Relaxed structures from a DFT study of the aqueous oxidation of the Ge-Si bond of GeH2F-SiH3 (a cluster model of SiGe) by peracetic acid; 3 further explicit waters, multistep oxidation

They can include metastable forms and fragments. Learned potentials proposed many of the starting structures.

The reactants' complex (2 C, 1 F, 1 Ge, 15 H, 6 O and 1 Si atoms, singlet), relaxed in B3LYP-D4 in a continuum of water:
26
pbc="F F F"
F -1.072 1.177 3.381
Ge 0.095 1.073 1.94
Si -0.774 2.885 0.647
O 0.224 0.044 -2.066
O -1.065 0.256 -1.488
C -1.614 -0.867 -0.972
C -2.95 -0.562 -0.367
O -1.069 -1.951 -0.985
O 1.518 -2.94 -1.385
O 1.744 0.737 -0.045
O 3.042 -1.547 0.402
H 1.424 1.281 2.682
H -0.162 -0.377 1.519
H -2.201 2.623 0.337
H -0.012 3.093 -0.605
H -0.686 4.113 1.48
H 1.838 -2.76 -2.282
H -3.609 -1.43 -0.496
H -2.794 -0.394 0.711
H -3.399 0.34 -0.802
H 0.637 -2.507 -1.34
H 2.368 1.465 -0.192
H 2.294 -0.069 0.173
H 0.838 0.338 -1.316
H 2.515 -2.112 -0.22
H 2.867 -1.908 1.285

The products' complex (2 C, 1 F, 1 Ge, 15 H, 6 O and 1 Si atoms, singlet), relaxed in B3LYP-D4 in a continuum of water:
26
pbc="F F F"
F -0.961 3.476 -2.343
Ge -0.19 2.702 -0.876
Si -1.886 0.053 -1.266
O -0.522 0.987 -1.32
O -0.49 -0.525 1.878
C -0.253 -1.713 1.648
C -1.208 -2.814 2.008
O 0.84 -2.13 1.046
O 2.547 -0.365 0.225
O 1.742 -0.216 -2.396
O 0.888 1.653 1.096
H 1.266 3.051 -1.12
H -1.113 3.235 0.209
H -2.772 0.495 -0.162
H -1.469 -1.353 -1.063
H -2.624 0.161 -2.549
H 1.477 -1.38 0.757
H -1.984 -2.445 2.688
H -1.68 -3.175 1.079
H -0.668 -3.66 2.456
H 2.173 0.483 0.551
H 0.923 0.25 -2.114
H 2.208 0.417 -2.964
H 2.389 -0.333 -0.75
H 0.362 0.886 1.442
H 1.006 2.262 1.842

An intermediate (2 C, 1 F, 1 Ge, 15 H, 6 O and 1 Si atoms, singlet), relaxed in B3LYP-D4 in a continuum of water:
26
pbc="F F F"
F 1.552 -3.118 1.095
Ge -0.08 -2.433 0.369
Si -0.202 -0.59 1.88
O 0.039 0.446 -1.232
O -0.35 1.806 -1.007
C -1.684 1.942 -0.983
C -2.076 3.372 -0.765
O -2.454 1.01 -1.127
O -2.113 -1.716 -0.68
O 2.625 0.599 -0.957
O 3.619 -1.541 0.399
H -0.916 -3.694 0.626
H 0.449 -2.273 -1.057
H 1.039 0.214 1.772
H -0.286 -1.138 3.26
H -1.384 0.268 1.633
H -2.892 -1.891 -0.128
H -1.205 4.021 -0.617
H -2.649 3.709 -1.643
H -2.737 3.418 0.113
H -2.143 -0.749 -0.868
H 2.978 -0.17 -0.435
H 2.862 1.385 -0.44
H 1.047 0.528 -1.116
H 2.896 -2.141 0.697
H 4.068 -1.265 1.212

An intermediate (2 C, 1 F, 1 Ge, 15 H, 6 O and 1 Si atoms, singlet), relaxed in B3LYP-D4 in a continuum of water:
26
pbc="F F F"
F -0.466 1.185 -2.598
Ge -1.428 2.348 -1.498
Si -1.678 1.819 0.835
O -0.446 0.396 0.456
O -0.265 -0.442 1.63
C -0.329 -1.742 1.363
C -0.197 -2.575 2.602
O -0.475 -2.204 0.237
O 2.165 1.111 0.041
O 2.7 -0.836 -1.71
O 0.25 -1.23 -2.063
H -0.696 3.672 -1.815
H -2.777 2.351 -2.256
H -0.769 2.366 1.88
H -2.703 0.84 1.29
H -2.628 3.053 0.788
H 2.188 1.983 -0.381
H -1.101 -3.197 2.695
H 0.666 -3.246 2.478
H -0.072 -1.959 3.5
H 1.203 0.917 0.18
H 1.293 -1.129 -1.945
H 2.621 -0.103 -1.034
H 3.145 -1.57 -1.257
H -0.092 -0.309 -2.26
H -0.11 -1.502 -1.157

A reactant or product on its own (1 F, 1 Ge, 5 H, 1 O and 1 Si atoms, singlet), relaxed in B3LYP-D4 in a continuum of water:
9
pbc="F F F"
F 0.676 1.992 -1.394
Ge 0.79 1.386 0.289
O -0.539 0.2 0.376
Si -0.807 -1.357 -0.103
H 0.423 2.564 1.18
H 2.143 0.685 0.376
H -1.629 -2.024 0.935
H 0.481 -2.078 -0.265
H -1.538 -1.369 -1.394
